DFT results

Crystal & Space group & System & Functional & Remark & Result \\
\hline
α-cristobalite SiO$_{2}$(101) surface with 4.9 single silanol groups per nm² & - & band of the O-H stretch of weakly hydrogen-bonded OH bonded to Si (the lower in wavenumber of 2 such; 2 modes per cell) at the reacting site before the step O-SiMe3* + Si2Cl6 → O-Si(SiCl3)Cl2* + SiMe3Cl (earlier: SiMe3(NMe2) binds at O-H and loses NMe2 as HNMe2; SiCl3 = trichlorosilyl), 1.6 nm² per periodic cell & DFT (PBEsol) & - & average length of the bonds undergoing the stretching vibration 0.984 Å \\
monoclinic ZrO$_{2}$, space group P21/c, with Ge on 3.12% and Ce on 3.12% of cation sites & - & unstressed, disorder represented by a single Zr$_{30}$GeCeO$_{64}$ quasirandom cell & DFT (PBEsol) & not checked against measurements & average high-frequency dielectric constant ε$_{∞}$ 5.35 \\
titanium disilicide & Cmcm, #63 & Cl at a vacancy trap on the Si sublattice, symmetry-distinct Si site of lowest energy, 4 Cl–Ti and 8 Cl–Si contacts & RPBE on rescaled r²SCAN geometries & not checked against measurements; includes the vacancy's move to another kind of site & binding energy of interstitial chlorine to the vacancy excluding ZPE (positive for attraction) 4.13 eV; zero-point-corrected vacancy binding energy E$_{bind}$ of interstitial Cl (ZPE from r2SCAN, positive when binding is favorable) 4.17 eV \\
the aqueous cleavage of the Si-O bond of Si(OH)3-OSi(OH)2F (a cluster model of SiO2) by water (helped by H3PO4) & - & 3 further explicit waters, etchant at 1 mol/L, an alternative to the lowest path found, associative path & r²SCAN-D4/SMD//B3LYP-D4 & this method missed its lab check & ΔG‡ at 25 °C (maximum rise in G from the reactants or any prior minimum) 64.9 kJ mol⁻¹ \\
bixbyite diindium trioxide & - & Be atom occupying an In lattice site (Be$_{\mathrm{In}}$), charge -1, C1 symmetry, local vibrational mode: the highest of 3 found about its light atoms, mainly a stretch of O-Be & r2SCAN meta-GGA & - & proportion of the vibrational mode's kinetic energy localised on the beryllium of the defect 0.68; fraction of the mode's kinetic energy on one O atom 1.60 Å from the defect Be atom 0.20; fraction of the mode's kinetic energy on one O atom 1.62 Å from the defect Be atom 0.04; angle of the mode eigenvector to a ⟨110⟩ axis at the defect's beryllium atom 16 deg \\
the reaction Rh(EtCp)(cod)* → Rh(cyclo[C(CHCH3)CHCHCHCH])(cod)* + H* on Rh(111) precovered with 10.2 H per nm² & - & 1.57 nm² cell, cod: 1,5-cyclooctadiene & optB88-vdW//rev-vdW-DF2 & the same calculation in rev-vdW-DF2 missed its lab check on clean surfaces' barriers; any barrier to entering the layer is left out & saddle-point energy with respect to the gaseous reactant -0.93 eV \\
monoclinic hafnium(IV) oxide & P2$_{1}$/c, #14 & Rh atom occupying a Hf lattice site (Rh$_{\mathrm{Hf}}$) & DD-RSH-CAM & this charge state isn't settled & nearest-neighbour Rh–O distance, charge state -5 1.93 Å; off-center displacement of Rh (charge state -5) 1.34 Å \\
RuSi & Pm-3m & dissolved Be, rich limits set by the pure elements or spontaneous vacancies, ignoring other compounds & RPBE on r²SCAN geometries & the same calculation in r2SCAN missed its lab check; this route is in doubt & activation energy for Ru-vacancy-mediated diffusion at equilibrium under Ru-rich conditions, referenced to the most stable site 6.80 eV; activation energy for Ru-vacancy-mediated diffusion at equilibrium under Si-rich conditions, referenced to the most stable site 5.39 eV \\
non-crystalline Ga-Zn oxide of metal composition Ga:Zn = 1:1 & - & Zn atom (bonded to 4 O; 3.73 Å from the defect) at an O vacancy holding one H (charge +1; as H on metal; the missing O was bonded to 1 Ga and 3 Zn; nearest metals Zn at 1.9 Å, Zn at 1.9 Å, Ga at 2.0 Å, Zn at 2.4 Å and Zn at 3.7 Å) & HSE06 on r²SCAN geometries & such values missed their lab check; a learned potential made the glass & zinc-67 quadrupolar coupling C_Q -11.3 MHz \\
bare AlN(10-10) surface with no adsorbates & - & band of the antisymmetric N-C stretch of CH3 bonded to N (the highest in wavenumber of 3 such; one mode per cell) at the reacting site after the step Hf(NMe2)4 → Hf(NMe2)3* + NMe2*, 0.9 nm² per periodic cell & HSE06-D3(BJ) & not checked against measurements; this method's intensities are noisy here, and weak ones by twofold or more; the product may have lower forms & infrared intensity per cell for polarization perpendicular to the surface 7.5 km/mol \\
GaN(10-10), with one NH2 on each top Ga and one H on each top N & - & C atom (in C5H7O2, which has no bond to the surface; bonded to 3 H and C; one of 2 alike) of reacted acetylacetone (enol) (split into C5H7O2 (with no bond to the surface) and H (on N)), coverage 1.01 per nm² & PBEsol ΔSCF on r²SCAN+rVV10 geometries & its lab check passed, but had no case like this; other products may be lower & C 1s BE (vs. E$_{vac}$ of the adsorbate-free surface, one-point calibration to experiment) 289.28 eV \\
amorphous In-Zn oxide (In:Zn = 2:1) & - & In atom (bonded to 5 O and 1 H; to 6 O without the defect; 1.85 Å from the defect) at an O vacancy with one H 4.4 Å away (charge -1; as H on metal; the missing O was bonded to 2 In and 2 Zn; the metals nearest to the vacant site are In at 1.8 Å, In at 2.0 Å, Zn at 2.2 Å, Zn at 3.2 Å and In at 3.5 Å) & LAK on r²SCAN geometries & such values missed their lab check, which had only other elements; a learned potential made the glass; the structure isn't a minimum in HSE06; it may ionize in a larger cell; metals trap two of the electrons, and in HSE06 such forms are almost never as stable as charge +1 & indium-115 quadrupolar coupling C_Q 157 MHz \\
zinc blende boron nitride & - & C-Si pair (C$_{\mathrm{N}}$–Si$_{\mathrm{B}}$), charge +1, spin 1/2, about C3v symmetry, nucleus: B with 4 N at 1.56 Å, 2.83 Å from the atom with the most spin, mean of 3 alike & r²SCAN on HSE06 geometries & probably depends on the cell's size; in a test radical the isotropic part was over 25% off the all-electron value & isotropic ¹¹B hyperfine coupling constant -5.33 MHz; b(¹¹B) (A∥ = a + 2b) 0.33 MHz \\
pristine Al(110) after an uptake of 26.7 F atoms nm⁻² & - & recoil ejection of F from the surface, 9.202 eV F recoil perpendicular to and away from the surface, outermost site, 2 F–Al surface bonds, cell area 0.90 nm², 0 K, one run & r²SCAN molecular dynamics & - & maximum restoring force F$_{max}$ on F 4.35 eV/Å; F height change z − z$_{0}$ at the peak restoring force 0.71 Å; zenith angle of the direction of travel as the ejected F clears the surface 1 deg; lateral kinetic energy of the F atom as it clears the surface 0.00 eV; total kinetic energy of the slab atoms at the moment the F comes clear 0.35 eV; displacement of the most displaced slab atom as the fluorine atom clears the surface 0.35 Å \\
Si$_{4}$O$_{5}$N$_{2}$/Si(001) & - & Si atom (bonded to 2 O at 1.63 Å, 1 N at 1.71 Å and 1 S at 2.10 Å; bonded to the added S; 2.7 Å into the amorphous Si4O5N2 from the interface) at an N dangling bond (backed by two Si) with S in place of the N (charge 0; 4.0 Å into the amorphous Si4O5N2 from the interface) in a stack & HSE06 hybrid DFT & one small model of the interface & silicon partial atomic charge (IAO scheme, ground state) 1.49 e \\
bond cleavage in (CH3)2NNH2* to yield CH3N(CH2)NH2* and H* on Ir(111) with an acetylacetonate adlayer of 3.1 ligands nm⁻² & - & 1.61 nm² cell, acac: acetylacetonate & r²SCAN+rVV10//rev-vdW-DF2 & the same calculation in rev-vdW-DF2 missed its lab check on clean surfaces' barriers; the layer has a lower arrangement that the search missed; the layer rearranges into a higher form than its reference, and a lower one may exist; the search may have missed a lower arrangement of the layer; it binds differently on the clean surface; the clean surface's cell may differ in width & change in apparent activation energy relative to the clean surface, both measured from the gas phase 1.66 eV \\